YB (R-3m) / r²SCAN+rVV10 / K_0: 84 GPa
V2TiLi2O6 (#12) / r²SCAN+U / K_0: 105 GPa
Cd3Te2S (#156) / DFT-r2SCAN / K_0: 45 GPa
La3Sb2O (#62) / r²SCAN+rVV10 / K_0: 60 GPa